Simulation summary

r2SCAN+rVV10 predicts that one W atom on suspended single-layer h-BN with a 21.8° tilt GB made of 5-7 rings, N-N bonded (relaxed adsorption configuration, approached from below) (remark: this method missed its lab check) has a vertical displacement from the sheet midplane, upward positive of -2.67 Å.

r2SCAN+rVV10 predicts that single Pd atom on free-standing monolayer 1H-WSe2 with one Se of the top layer substituted by O (at its adsorption site for approach from above) (remark: this method missed its lab check) has a vertical displacement from the sheet midplane, upward positive of 2.85 Å.

r2SCAN+rVV10 predicts that lone Ti atom on a substrate-free h-BN monolayer having a single vacancy at an N site (relaxed adsorption configuration, approached from below) (remark: this method missed its lab check) has a vertical displacement from the sheet midplane, upward positive of -1.81 Å.

r2SCAN+rVV10 predicts that lone yttrium atom on a free-standing one-layer 1T-PtSe2 membrane with one missing Se atom in the top face (at its adsorption site for approach from above) (remark: this method missed its lab check) has a vertical displacement from the sheet midplane, upward positive of 1.44 Å.